Pb₄SnSe₅ (R3̄m) / r²SCAN+rVV10 / bulk modulus 55 GPa
ScNb₂B₆ (P6/mmm) / r²SCAN+rVV10 / bulk modulus 268 GPa
K2HfBr6 (Fm-3m) / r²SCAN+rVV10 / bulk modulus 18 GPa
Pd₇InGe₂ (I4/mmm) / r2SCAN / bulk modulus 158 GPa